First-principles data

compound, space group, system, method, remark, result
α-cristobalite SiO2(101) slab bearing 4.9 single silanols (≡Si-OH) per square nanometer of surface, -, "band of the torsion of OH bonded to Hf (the higher in wavenumber of 2 such; one mode per cell) at the reacting site before the step O-Hf(C5H5)(OH)2* + H2O → O-Hf(OH)3* + CpH (earlier: HfCp(NMe2)3 binds at O-H and loses NMe2 as HNMe2, then H2O replaces the grafted group's NMe2 with OH, releasing HNMe2 (twice)), lateral cell size 1.6 nm²", rev-vdW-DF2, "such values missed their lab check in r2SCAN+rVV10; less sure, as it couples to atoms that were held", harmonic frequency 505 cm^-1
clean (0001) surface of ruthenium, -, "band of the antisymmetric deformation of CH3 bonded to N (the lower in wavenumber of 2 such; 2 modes per cell) at the reacting site before the step NMe2* → MeN=CH2* + H* (earlier: NMe2 is adsorbed alone), lateral cell size 1.0 nm²", r²SCAN+rVV10, such values missed their lab check in r2SCAN+rVV10, intensity-weighted centroid of the harmonic frequencies 1367 cm^-1; ν̃_harm with H replaced by ²H 979 cm^-1
amorphous InGaZnO4 surface carrying 6.9 × 10¹⁴ OH/cm², -, "band of the umbrella of CH3 bonded to C (mixed with the wag of CH2 bonded to C and N; 2 modes per cell) at the reacting site before the step O-SiH2(NEt2)* + H2O → O-SiH2(OH)* + HNEt2 (earlier: SiH2(NEt2)2 binds at O-H and loses NEt2 as HNEt2), lateral cell size 1.2 nm²", rev-vdW-DF2, "such values missed their lab check in r2SCAN+rVV10; one small patch, and a learned potential made the glass", intensity-weighted centroid of the harmonic frequencies 1357 cm^-1
bare Ir(111), -, "band of the antisymmetric Ru-O stretch of O bonded to Ir and Ru (one mode per cell) at the reacting site after the step RuO4 → RuO3* + O*, 1.0 nm² cell", rev-vdW-DF2, such values missed their lab check in r2SCAN+rVV10; the product may have lower forms, harmonic frequency 647 cm^-1
cubic indium phosphide, F-43m, "substitutional Si impurity at the In site neighboring a substitutional Mg impurity at the In site, charge 0, Cs symmetry, local vibrational mode: the 3rd highest of 12 found about its light atoms", RPBE at r²SCAN's lattice, further local modes may be missing, "harmonic vibrational frequency (64-site supercell, single k-point) 408 cm^-1"
β-Si3N4(0001) with 6.0 NH2 and 6.0 NH per nm², -, "band of the bend of CH bonded to two C and Hf (mixed with the C-C stretch of CH bonded to two C and Hf; the 2nd highest in wavenumber of 5 such; 3 modes per cell) at the reacting site after the step N-H* + Hf(MeCp)2Me(OMe) → N-Hf(MeCp)2(OMe)* + CH4, 1.5 nm² cell", rev-vdW-DF2, such values missed their lab check in r2SCAN+rVV10; the product may have lower forms, intensity-weighted centroid of the harmonic frequencies 1228 cm^-1
zincblende gallium arsenide, F-43m, "Li in an interstitial position neighboring Ga on the As site, charge -1, C3v symmetry, local vibrational mode: the 2nd highest of 3, 2-fold degenerate", RPBE at r²SCAN's lattice, -, "harmonic vibrational frequency (64-site supercell, single k-point) 360 cm^-1"
bare Mo(110), -, "band of the C-H stretch of CH3 bonded to three Mo (the highest in wavenumber of 3 such; one mode per cell) at the reacting site after the step InMe3 → InMe2* + Me*, 1.1 nm² cell", rev-vdW-DF2, such values missed their lab check in r2SCAN+rVV10; the product may have lower forms, harmonic frequency 2791 cm^-1
HfO2, Pca21, "C on O's site, charge +3, at a 4-fold site of O, C1 symmetry, local vibrational mode: the highest of 2", HSE06 at r²SCAN's lattice, "its lab check passed, but had no case like this", harmonic vibrational frequency 1101 cm^-1
adsorbate-free Si(001)-(2x1), -, "band of the antisymmetric deformation of CH3 bonded to Ge (2 modes per cell) at the reacting site after the step GeH3CH3(g) → GeH2CH3* + H* (at the two atoms of one dimer (bare Si and bare Si)), lateral cell size 2.4 nm²", rev-vdW-DF2, the product may have lower forms, intensity-weighted centroid of the harmonic frequencies 1405 cm^-1
hexagonal gallium nitride, -, "Ga vacancy neighboring a substitutional B impurity at the Ga site, charge 0, C1 symmetry, local vibrational mode: the highest of 6", HSE06 at r²SCAN's lattice, the ground state's spin is unsure, harmonic vibrational frequency 823 cm^-1
p(2×2) buckled-dimer reconstruction of clean Ge(100), -, "band of the C-H stretch of CH2 bonded to C and N (the lower in wavenumber of 2 such; one mode per cell) at the reacting site after the step Hf(NEtMe)4 → Hf(NEtMe)3* + NEtMe*, lateral cell size 1.3 nm²", PBEsol, another conformer than in r2SCAN+rVV10; the product may have lower forms, harmonic frequency 2822 cm^-1